Cd2WVN4 (No. 187); PET-OMat-S (machine-learned potential) (remark: without LO-TO splitting); top zone-centre optical mode 642 cm-1
CaTa7O9 (No. 123); DFT-PBEsol; density of states N(E) averaged over approximately EF ± 0.4 eV 0.225 states/eV per atom; Hill shear modulus 121.3 GPa; Hill Young's modulus EH 310.5 GPa; C11 546.8 GPa; C12 104.1 GPa; C13 106.2 GPa
Na2CoS2 (No. 72); PET-OMat-S (machine-learned potential); heat of formation -0.74 eV/atom
Sr2IrPt3Al4 (No. 115); vdW-DF-C09; heat of formation -0.94 eV/atom